Simulation summary

* Ba$_3$SrIn$_4$P$_4$ [No. 107]: r2SCAN meta-GGA incompressibility 34 GPa
* monoclinic BaAgAsTe3 [P2_1/m, monoclinic]: DFT (PBEsol) incompressibility 33 GPa
* Ag$_2$Fe$_2$Rh$_8$Al$_3$Ga [No. 139]: PET-OMat-S (machine-learned potential) incompressibility 184 GPa
* Y$_3$Ru$_2$Ge$_4$ [No. 12]: DFT (PBEsol) incompressibility 112 GPa